{"compound": "V₂MoSn", "space_group": "Ama2, no. 40", "method": "r2SCAN", "R at 589 nm [%]": 61.80, "index of refraction at 589 nm": 3.941, "589 nm extinction coefficient": 4.105, "index of refraction at 193 nm": 1.579, "193 nm extinction coefficient": 1.986}
{"compound": "PdTa₂O₆", "space_group": "Cmmm, no. 65", "method": "PBEsol", "R at 589 nm [%]": 18.91, "index of refraction at 589 nm": 2.349, "589 nm extinction coefficient": 0.610, "index of refraction at 193 nm": 1.784, "193 nm extinction coefficient": 1.242}
{"compound": "TaW₂Al₅", "space_group": "P4/mmm, no. 123", "method": "TASK", "R at 589 nm [%]": 50.92, "index of refraction at 589 nm": 3.950, "589 nm extinction coefficient": 2.773, "index of refraction at 193 nm": 1.845, "193 nm extinction coefficient": 2.005}
{"compound": "Ag₂Ni", "space_group": "P-3m1, no. 164", "method": "PBEsol", "remark": "doubtful: two programs disagree under PBEsol", "R at 589 nm [%]": 62.25, "589 nm extinction coefficient": 3.692}
{"compound": "TeO₂F₂", "space_group": "P4/mmm, no. 123", "method": "rev-vdW-DF2", "R at 589 nm [%]": 7.124, "index of refraction at 589 nm": 1.674, "589 nm extinction coefficient": 0.244, "index of refraction at 193 nm": 2.118, "193 nm extinction coefficient": 0.556}
{"compound": "HfCuSi", "space_group": "Pnma, no. 62", "method": "r2SCAN", "R at 589 nm [%]": 48.80, "index of refraction at 589 nm": 3.588, "589 nm extinction coefficient": 2.643, "index of refraction at 193 nm": 1.957, "193 nm extinction coefficient": 2.364}
{"compound": "NaHSe", "space_group": "P4/nmm, no. 129", "system": "lattice fixed to that of NaHS", "method": "BEEF-vdW", "remark": "doubtful: it relaxed to a cell whose proportions differ from the given one's by over 8%", "R at 589 nm [%]": 10.55, "index of refraction at 589 nm": 1.962, "589 nm extinction coefficient": 0.000, "index of refraction at 193 nm": 2.296, "193 nm extinction coefficient": 0.978}
{"compound": "MoRh₂Co", "space_group": "Cmcm, no. 63", "method": "PBEsol", "R at 589 nm [%]": 68.10, "index of refraction at 589 nm": 5.192, "589 nm extinction coefficient": 5.174, "index of refraction at 193 nm": 0.918, "193 nm extinction coefficient": 2.564}
{"compound": "ZrAgGe", "space_group": "P4/nmm, no. 129", "system": "lattice fixed to that of ZrCuGe", "method": "r2SCAN", "R at 589 nm [%]": 49.23, "index of refraction at 589 nm": 3.597, "589 nm extinction coefficient": 2.685, "index of refraction at 193 nm": 1.930, "193 nm extinction coefficient": 1.739}
{"compound": "NbAg₅", "space_group": "P4/mmm, no. 123", "system": "lattice fixed to that of ZrAg₅", "method": "r2SCAN", "R at 589 nm [%]": 67.36, "index of refraction at 589 nm": 1.784, "589 nm extinction coefficient": 3.757, "index of refraction at 193 nm": 1.135, "193 nm extinction coefficient": 1.486}
{"compound": "Zr₂S₃", "space_group": "C2/m, no. 12", "system": "ε_[100] = -0.75%, uniaxial", "method": "PBEsol", "R at 589 nm [%]": 30.17, "index of refraction at 589 nm": 1.856, "589 nm extinction coefficient": 1.573, "index of refraction at 193 nm": 2.228, "193 nm extinction coefficient": 2.041}
{"compound": "Pd3Au3In2", "space_group": "Pmmm", "system": "-1.5% uniaxial strain along [001], other dimensions held", "method": "PBEsol", "R at 589 nm [%]": 61.73, "index of refraction at 589 nm": 2.375, "589 nm extinction coefficient": 3.665, "index of refraction at 193 nm": 1.556, "193 nm extinction coefficient": 1.779}